Computed values

HfTaSe4 in P2/m / PBE+D3(BJ) / mean atomic volume 22.4 Å^3/atom